MgNi₄S₆ [R3̄, #148]
functional: DFT-r2SCAN
a-axis lattice constant: 5.871 Å
lattice parameter c: 16.19 Å
crystal density: 4.652 g/cm3
mean nearest-neighbour (NN) spacing: 2.317 Å
d_min(S–first shell): 2.296 Å
maximum distance from S to its first-shell neighbors: 2.477 Å

NaAgS [Pnma, #62]
functional: DFT-PBE
remark: without LO-TO splitting
highest optical phonon frequency at Γ: 269 cm-1

Mn₃Co₃Pt₂ [P4mm, #99], ε_biax = +1% in the (001) plane
functional: DFT-PBEsol
remark: not the ground state
net magnetization: 2.05 Bohr magnetons per atom

ordered In₁.₅Ga₀.₅O₃ [R3, #146], ε_biax = -1.6% in the (0001) plane
functional: DFT-PBE
volume per atom: 12.2 Å3/atom

ordered Si₀.₅Ge₂.₅N₄ [Cc, #9], ε_biax = -1.6% in the (001) plane
functional: DFT-PBEsol
theoretical smallest direct gap: 3.063 eV

Ca₂TiCrO₆ [P4/mmm, #123]
functional: DFT-PBE
ΔEf: -2.73 eV/atom

LiCu₃ [I4/mmm, #139]
functional: AM05
DOS within ~0.2 eV of EF: 0.284 states/eV per atom
average electron speed at the Fermi level: 9.173 10⁵ m/s

ZnGeO2 [P4mm]
functional: HSE06@PBE
theoretical E_gap: 1.65 eV